Simulation summary

alpha-Al2O3 in R-3c, S on O's site, net spin 1 μB at charge +5 and 0 μB at charge +4 by HISS (remark: it has rearranged away from the named sites; an unsure charge correction; this method missed its lab check) => transition level ε(+5/+4) measured from the VBM 1.59 eV, transition level ε(+5/+4) measured down from the CBM 7.86 eV
amorphous In-Ga-Zn oxide (In:Ga:Zn = 3:1:2), O atom (bonded to 2 In and 2 Zn; 2.91 Å from the defect) at an O vacancy holding one H (charge -1; as H on metal; the missing O was bonded to 3 In; nearest metals In at 1.5 Å, In at 2.2 Å, Ga at 2.5 Å, In at 2.7 Å and In at 3.5 Å) by r2SCAN meta-GGA (remark: not checked against measurements; a learned potential made the glass; it may ionize in a larger cell; metals trap two of the electrons, and in HSE06 such forms are almost never as stable as charge +1; includes a lasting rearrangement of the glass; without the cell's charged background, about 0.2 eV higher per unit of positive charge; with the core hole its sign may differ) => initial-state O 1s core-level shift (CLS) from the mean O binding energy in the defect-free film 0.06 eV, initial-state contribution to the O 1s binding energy shift, referenced to the same atom with no defect present -0.01 eV
gas-phase dissociative electron attachment e⁻ + GaHEt2 → GaHEt + C2H5⁻ by B2GP-PLYP-D3(BJ)//ωB97X-D3(BJ) (remark: not checked against measurements) => thermodynamic threshold energy at 0 K 3.29 eV
electron-attachment-induced PF$_3$ loss from gas-phase Pt(PF$_3$)$_4$ giving Pt(PF$_3$)$_3$⁻ by B2GP-PLYP-D3(BJ)//ωB97X-D3(BJ) (remark: not checked against measurements) => thermodynamic threshold energy at 0 K -0.32 eV
Al$_2$Lu in Fd$\bar{3}$m, No. 227, vacancy-mediated Al self-diffusion jump, 2.72 Å hop along (0.25, 0, 0.25) in fractional coordinates by r2SCAN meta-GGA (remark: not checked against measurements) => forward hop barrier 0.84 eV
InGaZnO$_4$ in P2/m, No. 10, W substituting for In adjacent to a Zn vacancy, ordered cations, ground-state configuration in each charge state by HSEsol (remark: not checked against measurements) => Ω$_{rel}$ at q = 0 -4.3 Å3
TiN in Fm$\bar{3}$m, No. 225, oxygen atoms randomly occupying nitrogen lattice sites, 5.8 defects per 100 lattice sites, i.e. 12% of the N sublattice by GGA-PBEsol => electronic density of states at the Fermi energy, N(E$_F$) 0.40 states/(eV atom)
monoclinic (P21/c) Hf0.5Zr0.5O2 with Al on 6.25% of the cation sites and compensating vacancies on 1.56% of the O sites, clamped to the polar phase's (111) plane at -1% biaxial strain, in its own lowest orientation, one quasi-random Hf15Zr15Al2O63 cell by GGA-PBEsol (remark: not checked against measurements; the monoclinic phase is strongly distorted) => energy difference from the polar Pca2_1 film, E − E$_{film}$(Pca2_1) -2.5 meV per formula unit
a-SiO$_2$ with OH coverage of 4.1 nm⁻², Zr atom (in C8H26N4Zr; bonded to 4 N, and to 2 O of the surface) of reacted Zr(NMe2)4 (turned into C8H26N4Zr (with H2 from the slab, on O)), coverage 0.69 × 10¹⁴ cm⁻² by PBEsol ΔSCF on r²SCAN+rVV10 geometries (remark: not checked against measurements; one small patch, and a learned potential made the glass; the surface is metastable, as it has a lower form; other products may be lower; less sure for a transition metal in a compound) => core-level Zr 3d5/2 binding-energy shift (relative to Zr bonded to 4 N in gaseous Zr(NMe2)4) 1.28 eV
c-Si, substitutional Au adjacent to substitutional C, charge -1, spin 1, about C3v symmetry, nucleus: Si with 4 Si at 2.36 to 2.37 Å, 5.97 Å from the atom with the most spin, mean of 6 alike by r²SCAN on HSE06 geometries (remark: the isotropic part lacks core polarization) => isotropic hyperfine constant a(²⁹Si) -16.6 MHz, ²⁹Si dipolar hyperfine coupling T (A∥ = a$_{iso}$ + 2T) -2.23 MHz
gas-phase reaction SiMe3(SH) → SiMe3 + SH by r²SCAN-D4//PBE0-D3(BJ) (remark: not checked against measurements) => reaction enthalpy for bond cleavage at 298 K 379.2 kJ/mol
c-In$_2$O$_3$, C substituting for O adjacent to Mo substituting for In, charge +3, C1 symmetry, atom: the defect's C, with 1 O, 1 Mo and 1 In as neighbours by r2SCAN meta-GGA => highest single-atom vibrational wavenumber with all other atoms frozen 1122 cm-1, Einstein-oscillator wavenumber ν̃_E for one atom vibrating along its second-stiffest axis in an otherwise rigid lattice 592 cm-1, single-atom vibrational frequency in the softest direction with all other atoms frozen 503 cm-1
c-CH$_2$CH$_2$CH$_2$CH$_2$CH$_2$CH$_2$/Ru(0001) by rev-vdW-DF2 => internal C-C bond length of the adsorbate 1.52 angstrom
amorphous In-Ga-Zn oxide (In:Ga:Zn = 2:1:1), In atom (neighbours O at 2.04, 2.11, 2.13 and 2.13 Å; H at 1.86 Å; nearest metal In at 3.27 Å; 1.86 Å from the defect) at interstitial H (charge 0; as H on metal; nearest metals In at 1.9 Å, Ga at 2.5 Å, In at 3.0 Å, Zn at 3.2 Å and In at 3.3 Å) by LAK on r²SCAN geometries (remark: a learned potential made the glass; the structure isn't a minimum in HSE06; the isotropic part lacks core polarization; this form is never the stable one in HSE06) => isotropic hyperfine constant A$_{iso}$ of ¹¹⁵In -511 MHz, smallest-magnitude principal value of the ¹¹⁵In hyperfine tensor -464 MHz, intermediate-magnitude principal value of the ¹¹⁵In hyperfine tensor -527 MHz, strongest principal hyperfine coupling to the indium-115 nucleus -543 MHz
HfO$_2$ in the centrosymmetric orthorhombic Pbcn structure with gadolinium and scandium substituting for 3.12% and 3.12% of the cations, respectively, and charge-balancing vacancies at 1.56% of the oxygen positions, zero external stress, random alloy modelled by one Hf$_{30}$GdScO$_{63}$ SQS by HSE06 on r²SCAN+rVV10 geometries (remark: not checked against measurements; 4f levels left out) => offset of the highest occupied level from that of the polar Pca2_1 phase, aligned at the anions -0.31 eV, conduction-band-minimum shift from the polar Pca21 phase's value, anion-aligned -0.30 eV
unsupported 6-cation-layer ZrO$_2$ (100) slab cleaved from the monoclinic P21/c phase, 2 O replaced by NH on each surface per 28 Å² cell by HSE06 on r²SCAN+rVV10 geometries (remark: this method missed its lab check; sensitive to the arrangement of H; the k-mesh can miss a band edge) => bulk-referenced ionization potential (average of the two surfaces) 6.82 eV
fifth transition state in the aqueous cleavage of the Si-N bond of Si(NH2)2F-NHSiH3 (a cluster model of silicon nitride) by acid hydrolysis with H3O⁺, 6 further explicit waters, etchant at 1 mol/L, associative path; at this point: H transfer by ωB97M-V/SMD//B3LYP-D4 => WBI(Si–N_leaving) 0.62, intrinsic atomic orbital partial charge on the central silicon atom 1.80 e, partial charge on the leaving nitrogen from intrinsic atomic orbital analysis -1.16 e
gaseous OsOCl3, name: trichlorooxoosmium by ωB97M-V without VV10//ωB97X-D3(BJ) => molecular dipole moment 1.01 D
isolated neutral Ni–Ta atom pair, different orbitals for different spins, lowest state found by scalar-relativistic r²SCAN => net number of unpaired electrons at 1.4 Å 3, net number of unpaired electrons at 1.5 Å 3, net number of unpaired electrons at 1.6 Å 3, net number of unpaired electrons at 1.8 Å 3, net number of unpaired electrons at 2 Å 3
ZnEt2 adsorbed on GaN(0001), with NH2 on three in four of the top Ga atoms and NH3 on the rest, non-dissociative adsorption, θ = 0.95 nm⁻² by ωB97M-V//r²SCAN+rVV10 (remark: not checked against measurements; the slab has an unscreened polarization field) => adsorption energy (negative if bound) -0.61 eV
bare Ru(0001) vs. a-SiO$_2$ (4.1 OH/nm²), initial uptake of tricarbonyl(trimethylenemethane)ruthenium after the inhibitor butanal (100 Pa; a layer with a one-molecule gap in each cell wherever it stays), p$_{precursor}$ = 10 Pa by transition-state theory on rev-vdW-DF2//r²SCAN+rVV10 (no better than guessing on published processes) (remark: this method missed its lab check on sticking probabilities; first steps on ideal surfaces, not a film's selectivity; one patch of a glass that a learned potential made; the reference surface relaxed to a lower form; the slab has a lower form; this approach missed its lab check on selectivity; uptake on Ru(0001) is rough) => orders of magnitude by which uptake on Ru(0001) is faster than on SiO$_2$ at 150 °C 4.4
Ir adatom on porous free-standing graphene lacking one six-atom ring, with 6 in-plane O atoms taking the place of the rim atoms, as-landed position, N$_{sheet}$ = 66 with PBC by r²SCAN+rVV10 => work function on the adatom side of the sheet 4.26 eV
AlN in P6$_3$mc, No. 186, wurtzite phase, under uniaxial tensile stress in the [10$\bar{1}$1] direction by r2SCAN meta-GGA => Young's modulus E in the linear elastic regime 316 GPa
cubic SrTiO$_3$ in Pm$\bar{3}$m, No. 221, interstitial W by HSE06 hybrid DFT (remark: a lower state may be missing; spin-orbit coupling matters here, and is left out; less sure for a partly filled d or f shell; an unsure finite-size correction; the host's gap is unsure; this method missed its lab check) => transition level ε(+6/+5) measured from the VBM 2.06 eV, transition level ε(+6/+5) measured down from the CBM 1.27 eV
RuCl2(CO)3 adsorbed on Al-terminated RuAl(100) by r²SCAN+rVV10//rev-vdW-DF2 (remark: the same calculation in rev-vdW-DF2 missed its lab check on binding energies; some starts fell apart, so it may be short-lived) => G$_{ads}$ (harmonic), 10 Pa, 200 °C -3.17 eV, G$_{ads}$ (harmonic), 10 Pa, 300 °C -2.89 eV, G$_{ads}$ (harmonic), 10 Pa, 400 °C -2.61 eV
the reaction SiBrI2* → SiI2* + Br* on Si/Ti-terminated C54-TiSi2(131) (axes a < b < c) by RPBE//rev-vdW-DF2 => reaction barrier measured from the adsorbed reactant 0.14 eV
the gas-phase dissociation CuCp⁺ → Cu⁺ + Cp by ωB97M-V//ωB97X-D3(BJ) (remark: not checked against measurements) => energy change on dissociation at 0 K 2.56 eV
bare Mo(110), reaction Mo(NtBu)2(NMe2)2 → Mo(NtBu)2(NMe2)* + NMe2* (Mo(NtBu)2(NMe2)2 = bis(tert-butylimido)bis(dimethylamido)molybdenum) at a full inhibitor layer of aniline (bound by aniline → C6H6N* + ½ H2; 2.6 per nm²), 1.54 nm² cell, gas at 10 Pa by transition-state theory on rev-vdW-DF2//r²SCAN+rVV10 (remark: not checked against measurements; from a constrained structure, not a true saddle; the final products' energy is unknown; with estimated vibrations) => log10 of the site-normalized net reaction rate in s⁻¹ at 150 °C, with competing channels neglected -38.8, log10 of the site-normalized net reaction rate in s⁻¹ at 250 °C, with competing channels neglected -32.8, log10 of the site-normalized net reaction rate in s⁻¹ at 350 °C, with competing channels neglected -28.7
NaCu$_4$Sb$_2$ in R$\bar{3}$m, No. 166, crystal structure from r2SCAN by HSE06 + Boltzmann transport with a constant mean free path (remark: the same calculation in r2SCAN missed its lab check; the mean Hall coefficient's sign depends on the scattering that is assumed; so anisotropic that a polycrystal's value can lie far from the mean; numerically unsure, as it hardly conducts in one direction) => 1/(e·abs(mean R$_H$)) at 295 K 0.492 ×10²² cm⁻³
antipolar orthorhombic (Pbca) HfO$_2$ doped with 18.8 cat.% Dy, charge-compensated by oxygen vacancies on 4.69% of the O sites, zero external stress, random alloy modelled by one Hf$_{26}$Dy$_6$O$_{61}$ SQS by r2SCAN meta-GGA (remark: not checked against measurements; a more distorted form of the stress-free antipolar phase is lower) => smallest pseudocubic lattice constant 5.090 angstrom, length of the middle pseudocubic axis 5.139 angstrom, longest cell edge in the pseudocubic setting 5.259 angstrom
rutile TiO2 with 2 Al for Ti and 2 interstitial H in 8 formula units, lowest arrangement found, stress-free, space group P1, the ideal rutile cell's axes a ≤ b, single domain at 0 K and fixed strain by GGA-PBEsol (remark: the same calculation in r2SCAN+rVV10 missed its lab check; undoped rutile TiO2 comes out much too soft) => c-axis large-signal dielectric constant κ for a ±1 MV/cm field swing 83.7, induced polarization at 1 MV/cm in the stiffer direction along the c axis 7.19 μC/cm2, U$_{stored}$ (1 MV/cm, E ∥ c, stiffer polarity) 3.52 J/cm³, polarization change ΔP from 0 to 1 MV/cm along the softer of the ±c directions 7.45 μC/cm2, volumetric energy density stored on charging to 1 MV/cm along c with the softer bias polarity 3.70 J/cm³
L12 Pt$_3$Zn by RPBE//rev-vdW-DF2 (remark: not checked against measurements) => free energy of formation at 200 °C from harmonic phonons -0.313 eV per atom, free energy of formation at 300 °C from harmonic phonons -0.312 eV per atom, free energy of formation at 400 °C from harmonic phonons -0.311 eV per atom